{"formula": "amorphous SiO₂ with 4.1 OH/nm²", "case": "reaction O-H* + Ru(tmm)(CO)3 → O-Ru(CO)3(tmm·H)* (Ru(tmm)(CO)3 = tricarbonyl(trimethylenemethane)ruthenium) at a full inhibitor layer of butanoic acid (bound by nPrCOOH + OH* → C4H7O2* + H2O; 3.4 per nm²), surface cell area 1.45 nm²", "xc": "ωB97M-V//r2SCAN+rVV10", "remark": "not checked against measurements; an unconfirmed saddle; one patch of a glass that a learned potential made; the slab has a lower form", "saddle-point energy relative to the isolated reactants [eV]": 1.05, "activation barrier from the adsorbed state [eV]": 1.80, "transition-state destabilization by the inhibitor (positive if raised), inhibited minus uninhibited surface at their respective best sites [eV]": 0.92}
{"formula": "amorphous HfO₂ with 6.7 OH/nm²", "case": "reaction O-H* + HfCp(OMe)3 → O-Hf(C5H5)(OMe)2* + MeOH (HfCp(OMe)3 = (cyclopentadienyl)trimethoxohafnium) at a full inhibitor layer of bis(dimethylamino)dimethylsilane (bound by SiMe2(NMe2)2 + H* → SiC4H12N* + C2H7N; 1.7 per nm²), surface cell area 1.19 nm²", "xc": "ωB97M-V//r2SCAN+rVV10", "remark": "not checked against measurements; includes a rearrangement of the surface; one patch of a glass that a learned potential made; the top may be a constrained point on the way into the layer", "saddle-point energy relative to the isolated reactants [eV]": -0.22, "transition-state destabilization by the inhibitor (positive if raised), inhibited minus uninhibited surface at their respective best sites [eV]": 1.83}
{"formula": "amorphous Si3N4 with 4.3 NH2 and 4.3 NH per nm²", "case": "reaction N-H* + Ru(tmm)(CO)3 → N-Ru(CO)3(tmm·H)* (Ru(tmm)(CO)3 = tricarbonyl(trimethylenemethane)ruthenium) at a full inhibitor layer of butanal (bound by butanal → C4H8O*; 0.9 per nm²), 1.16 nm² cell", "xc": "ωB97M-V//r2SCAN+rVV10", "remark": "not checked against measurements; from a constrained structure, not a true saddle; its edge-sharing tetrahedra may be unusually reactive; one patch of a glass that a learned potential made; the slab has a lower form; the true top may be higher", "saddle-point energy relative to the isolated reactants [eV]": 0.32, "activation barrier from the adsorbed state [eV]": 1.15, "transition-state destabilization by the inhibitor (positive if raised), inhibited minus uninhibited surface at their respective best sites [eV]": -0.23}
{"formula": "clean (110) surface of tungsten", "case": "reaction Ru(tmm)(CO)3 → Ru(tmm)(CO)2* + CO* (Ru(tmm)(CO)3 = tricarbonyl(trimethylenemethane)ruthenium) at a full inhibitor layer of butanethiol (bound by BuSH → C4H9* + S* + ½ H2; 2.7 per nm²), surface cell area 1.48 nm²", "xc": "optB88-vdW//r2SCAN+rVV10", "remark": "not checked against measurements; the inhibitors move aside, over an unknown barrier", "saddle-point energy relative to the isolated reactants [eV]": 0.06, "activation barrier from the adsorbed state [eV]": 0.79, "transition-state destabilization by the inhibitor (positive if raised), inhibited minus uninhibited surface at their respective best sites [eV]": 4.61, "adsorbed-product state energy with respect to the isolated reactants [eV]": -0.99}
{"formula": "clean (0001) surface of ruthenium", "case": "reaction RuO4 → RuO3* + O*, surface cell area 1.01 nm²", "xc": "r2SCAN+rVV10", "remark": "this method missed its lab check on barriers; a higher saddle may lie on the way; other bonds change too; the path was followed in a higher electronic state", "saddle-point energy relative to the isolated reactants [eV]": -5.26, "largest barrier from a minimum on the path itself [eV]": 0.00}
{"formula": "amorphous Al2O3 with 7.2 OH per nm²", "case": "reaction O-H* + Ta(NMe2)5 → O-Ta(NMe2)4* + HNMe2 (Ta(NMe2)5 = pentakis(dimethylamido)tantalum), 1.11 nm² cell", "xc": "optB88-vdW//r2SCAN+rVV10", "remark": "r2SCAN+rVV10 missed its lab check on barriers; one patch of a glass that a learned potential made; other bonds change too; the slab has a lower form", "saddle-point energy relative to the isolated reactants [eV]": -1.42}
{"formula": "hydroxylated (1̄11) surface of monoclinic ZrO₂, with 4.5 bridging OH groups per nm²", "case": "reaction Hf(NO3)4 → Hf(NO3)3* + NO3*, surface cell area 1.33 nm²", "xc": "r2SCAN+rVV10", "remark": "this method missed its lab check on barriers; a higher saddle may lie on the way", "saddle-point energy relative to the isolated reactants [eV]": -2.87}
{"formula": "amorphous WO3 with 4.1 OH per nm² (a model of tungsten's native oxide)", "case": "reaction O-H* + MoCl5 → O-MoCl4* + HCl at a full inhibitor layer of (dimethylamino)trimethylsilane (bound by SiMe3(NMe2) + H* → SiC3H9* + C2H7N; 2.7 per nm²), less one molecule per cell,, 1.46 nm² cell", "xc": "r2SCAN+rVV10", "remark": "not checked against measurements; from a constrained structure, not a true saddle; may be too low, as electrons probably enter the slab's coarsely sampled conduction band; one patch of a glass that a learned potential made", "saddle-point energy relative to the isolated reactants [eV]": 0.60, "activation barrier from the adsorbed state [eV]": 1.49, "transition-state destabilization by the inhibitor (positive if raised), inhibited minus uninhibited surface at their respective best sites [eV]": 0.80}